First-principles data

Task: estimate the DFT-PBEsol result for ordered Mg0.25Cd0.5Zn0.25S [P3m1].
Answer: E_form -0.86 eV per atom

Q: What does SG4 give for NiTeSe [Pmn2_1] (same cell size and shape as PdTeSe)?
A: The DOS within ~0.2 eV of EF is 0.595 states/eV per atom.

Task: estimate the DFT (LDA) result for Zr4GaN2S [P-6m2].
Answer: volume per atom 14.9 A^3/atom

Task: estimate the PET-MAD-S 1.6 (machine-learned potential) result for Zn4STe3 [P3m1].
Answer: lowest ω_opt(Γ) (< 0 if imaginary) 37.79 cm-1, average κL at room temperature 7.867 W m-1 K-1, lattice thermal conductivity perpendicular to the c axis at room temperature 8.006 W m-1 K-1, lattice thermal conductivity κL along c at room temperature 7.587 W m-1 K-1 and κl,avg (300 K, no isotope scattering) 8.080 W m-1 K-1

Task: estimate the DFT-r2SCAN result for PtFe2Ni [R-3m].
Answer: net magnetic moment μ 1.75 μ_B/atom

Q: What does DFT-PBEsol give for ordered Cs0.5Rb0.5AgTe [P-3m1]?
A: The volume per atom is 34.7 A^3/atom.

Q: What does SevenNet-0+D3(BJ) (machine-learned potential) give for barium metasilicate (BaSiO3) [P2_12_12_1]?
A: The volume per atom is 16.3 A^3/atom.

Q: What does PET-OMat-S (machine-learned potential) give for NiCuAl [Imm2]?
A: The compression modulus is 148 GPa.